Simulation summary

Crystal & Symmetry & Case & Theory & Remark & Result \\
\hline
gaseous SiHFBr & - & name: bromofluorosilyl radical & binary-encounter-Bethe (BEB) theory on Hartree-Fock orbitals with an ωB97M-V threshold & not checked against measurements & total electron-impact ionization cross section Q_ion(10 eV) 0.118 Å²; total electron-impact ionization cross section Q_ion(12 eV) 0.356 Å²; total electron-impact ionization cross section Q_ion(15 eV) 1.38 Å²; total electron-impact ionization cross section Q_ion(20 eV) 3.13 Å²; total electron-impact ionization cross section Q_ion(30 eV) 5.63 Å²; total electron-impact ionization cross section Q_ion(50 eV) 7.53 Å² \\
gas-phase reaction cyclo[CH(SiH3)CHCHCHCH] → CpH + SiH2 & - & - & PBE0-D3(BJ) & - & ν_imag of the transition state (magnitude) 935 cm⁻¹; breaking Si-H bond distance at the TS 1.552 Å; breaking Si-C bond distance at the TS 2.419 Å; C–H distance in the transition state, forming bond 1.541 Å \\
OH-terminated amorphous SiO₂ (4.1 OH nm⁻²) & - & band of the O-H stretch of hydrogen-bonded OH bonded to Si (the lower in wavenumber of 2 such; one mode per cell), 1.5 nm² supercell & rev-vdW-DF2 & not checked against measurements; one small patch, and a learned potential made the glass & IR intensity per cell with the field normal to the surface 0.1 km/mol \\
gas-phase ligand exchange MoH2Cp2 + Zn(C2H5)2 → MoH(C2H5)Cp2 + ZnH(C2H5) & - & - & ωB97M-V//ωB97X-D3(BJ) & not checked against measurements; part of the path wasn't followed, so the barrier may be higher & singlet TS enthalpy at 298 K with respect to the isolated reactants 154.6 kJ/mol \\
Si(001)-2x1:H & - & reaction SiHCl(g) + H* → SiH2Cl* (insertion in a surface bond) at a surface Ge atom next to Si, surface cell area 2.36 nm² & rev-vdW-DF2//r2SCAN+rVV10 & not checked against measurements; a lower path may exist & activation barrier relative to the adsorbed state 0.32 eV; transition state energy with respect to the isolated reactants -0.56 eV; activation energy for the back reaction 1.83 eV \\
antiparallel bilayer PtSe₂ sliding from AbC AcB to AbC BaC stacking & - & biaxial strain of +4%, stacking sequence read from the bottom up, capital letters denote anions & DFT (LDA) & not checked against measurements & in-plane lattice parameter a constrained to the monolayer value with the stated strain applied 3.826 Å; electrostatic potential step change (top − bottom, in vacuum) -191.0 mV; magnitude of ΔP_2D/2 on switching (out-of-plane dipole per unit area) 0.846 pC/m; barrier to relative in-plane translation of the layers 39.59 meV per unit cell; E_barrier/A for interlayer sliding 3.123 meV/Å^2; maximum interfacial shear stress between the sliding layers 711 MPa \\
SiMe3(NMe2) adsorbed on amorphous HfO2 with 6.7 F per nm² & - & molecularly adsorbed at 0.84 per nm² & r2SCAN+rVV10 & not checked against measurements; one small patch, and a learned potential made the glass; the surface is metastable, as it has a lower form & adsorption energy (negative if bound) -1.56 eV \\
cobalt & P6₃/mmc, hexagonal & (0001) cleavage with Li replacing Co atoms at the fracture plane, Li areal density 4.78 nm⁻², i.e. 1 per 4 in-plane primitive cells, uncharged cell, interlayer spacing 1.98 Å at the cut & RPBE on rescaled PBEsol geometries & not checked against measurements & relaxed work of separation W_sep (both surfaces combined) 3.27 J/m^2 \\